Computed values

Task: estimate the DFT-PBEsol result for hexagonal GeIrTi (P6̄m2, hexagonal) (uniaxial strain ε = -1.5% along [0001]).
Answer: volume per atom 15 Å³ per atom

Task: estimate the PBEsol+SOC result for AgScO2 (R-3m).
Answer: DOS near E_F (about ±0.2 eV) 0.901 states/eV per atom

Q: What does DFT-HSE06 give for Zn5AgSi (P4/mmm)?
A: The calculated E_g is 0.0 eV.

Q: What does DFT-PBEsol give for orthorhombic CSi₇ (Amm2, orthorhombic)?
A: The polycrystalline shear wave velocity is 4.982 km s⁻¹ and the elastic Debye temperature θ_D is 636.5 K.

Task: estimate the optPBE-vdW result for tetragonal Mo₃Ta₂Ti (P4/mmm, tetragonal).
Answer: enthalpy of formation -0.1 eV atom⁻¹

Q: What does PBEsol on HSE06 bands + spin-orbit coupling give for monoclinic B₃InN₄ (Cm, monoclinic) (under biaxial strain of -1% in the (001) plane)?
A: The electron mobility (directional average, 300 K) is 102.6 cm²/Vs, the mean μ_e in the strained plane at 300 K is 76.86 cm²/Vs, the electron mobility perpendicular to the strained plane at 300 K is 154.1 cm²/Vs, the hole mobility μ_h at 300 K (averaged over directions) is 12.07 cm²/Vs, the μ_p (∥ strained plane, avg., 300 K) is 17.02 cm²/Vs and the hole drift mobility perpendicular to the plane of strain (T = 300 K) is 2.171 cm²/Vs.

Task: estimate the DFT-PBEsol result for monoclinic Ca₂Cl₃O₂ (C2/m, monoclinic) (-3% [100] uniaxial strain, lateral dimensions fixed) (remark: without LO-TO splitting).
Answer: highest-frequency Γ mode without LO–TO splitting 1142 cm⁻¹

Task: estimate the HISS result for Cd2MnSe3 (P63mc) (remark: not the ground state).
Answer: orientationally averaged effective hole mass (harmonic average) 0.365 m₀ and highest spin moment of any atom 4.641 Bohr magnetons

Q: What does r2SCAN+D4 give for monoclinic O₂RbSb (C2/c, monoclinic)?
A: The enthalpy of formation is -1.7 eV atom⁻¹.

Q: What does PET-OMAD-S (machine-learned potential) give for tetragonal AsIn₂LiTe₂ (I4̄m2, tetragonal)?
A: The lowest optical phonon frequency at Γ (imaginary shown as negative) is 45.15 cm⁻¹.

Q: What does DFT-PBEsol give for tetragonal lead metatantalate (P4/mmm, tetragonal) (uniaxial strain ε = +0.75% along [001]) (remark: without LO-TO splitting)?
A: The highest-frequency Γ mode without LO–TO splitting is 854 cm⁻¹.

Task: estimate the DFT (LDA) result for trigonal C₆Si₅Ta (P3m1, trigonal).
Answer: volume per atom 11 Å³ per atom

Task: estimate the HSEsol result for hexagonal AgGaY (P6₃/mmc, hexagonal).
Answer: calculated E_g 0.0 eV

Q: What does PET-OMat-S (machine-learned potential) give for tetragonal B₂GaN₂P (I4̄m2, tetragonal)?
A: The lowest optical phonon frequency at Γ (imaginary shown as negative) is 216.9 cm⁻¹, the average κ_L at 300 K is 30.27 W m⁻¹ K⁻¹, the κ_L perpendicular to c at 300 K is 34.59 W m⁻¹ K⁻¹ and the directionally averaged lattice thermal conductivity at 300 K without isotope scattering is 31.52 W m⁻¹ K⁻¹.

Task: estimate the SevenNet-0 (machine-learned potential) result for rhombohedral Bi₂O₆ZnZr (R3, rhombohedral) (remark: without LO-TO splitting).
Answer: highest-frequency Γ mode without LO–TO splitting 631 cm⁻¹

Q: What does DFT-PBEsol give for monoclinic Ag₃C₆Cs₂K (C2/m, monoclinic) (remark: doubtful: it relaxed to a cell whose proportions differ from the given one's by over 8%)?
A: The orientationally averaged effective hole mass (harmonic average) is 0.965 m₀, the modulus of rigidity (Hill average) is 12.62 GPa, the E_VRH is 32.76 GPa, the maximum zone-centre phonon frequency ω_max of the modelled cell is 1974 cm⁻¹, the mixing energy relative to CsAgC₂ and KAgC₂ in the P4/mmm structure is 9.292 meV atom⁻¹ and the Poisson's ratio (Hill) is 0.298.